When a (11-20) slab of trigonal YAl₂Ge₂ (space group P-3m1, #164) (8.5 Å thin film) is calculated with revPBE, the density of electronic states g(E) within roughly 0.2 eV on either side of the Fermi level is 0.589 states/eV per atom.
We ran DFT-PBEsol on a slab cut parallel to the (10-10) plane of TaN (roughly 8 Å in thickness, outermost Ta sites occupied by Ru) and found that its density of electronic states g(E) within roughly 0.2 eV on either side of the Fermi level is 0.434 states/eV per atom.
When a (110) film of YAuPb (about 10 Å thick, with Cd for the outermost Au) is calculated with DFT-PBEsol, the density of electronic states g(E) within roughly 0.2 eV on either side of the Fermi level is 0.671 states/eV per atom.
When a slab cut parallel to the (001) plane of ScS (~8 Å thick) is calculated with WC, the density of electronic states g(E) within roughly 0.2 eV on either side of the Fermi level is 0.469 states/eV per atom.
When a (111) slab of Cu3Au-type VPt₃ (6.7 Å thin film) is calculated with DFT-PBE, the density of electronic states g(E) within roughly 0.2 eV on either side of the Fermi level is 1.261 states/eV per atom, the degree of spin polarisation around EF is 45.87 % and the maximum spin magnetic moment on a single atom is 1.500 μB.
When the (001) surface of rock-salt TaC (space group Fm-3m) (8.9 Å film) is calculated with DFT-PBE, the density of electronic states g(E) within roughly 0.2 eV on either side of the Fermi level is 0.303 states/eV per atom.
When a slab cut parallel to the (001) plane of MoCo₂B₄ (~12 Å thick) is calculated with WC, the density of electronic states g(E) within roughly 0.2 eV on either side of the Fermi level is 0.407 states/eV per atom.
We ran WC on a (110) slab of orthorhombic Pt₃Cu (space group Pmmm, #47) (4.5 Å thin film) and found that its density of electronic states g(E) within roughly 0.2 eV on either side of the Fermi level is 1.503 states/eV per atom.
When a slab cut parallel to the (100) plane of LaScTe (thickness t ≈ 9 Å (ordered-cell indices)) is calculated with DFT-PBE, the density of electronic states g(E) within roughly 0.2 eV on either side of the Fermi level is 1.147 states/eV per atom.
When trigonal Si₃C (space group P3m1, #156) is calculated with r²SCAN+D4, the density of electronic states g(E) within roughly 0.2 eV on either side of the Fermi level is 0.183 states/eV per atom and the mean Fermi speed is 4.858 10⁵ m/s.
When the (001) surface of B33 ZrNi (space group Cmcm) (4.0 Å film) is calculated with DFT-PBE, the density of electronic states g(E) within roughly 0.2 eV on either side of the Fermi level is 1.101 states/eV per atom.
We ran DFT (LDA) on nisbite (NiSb₂) and found that its density of electronic states g(E) within roughly 0.2 eV on either side of the Fermi level is 0.419 states/eV per atom.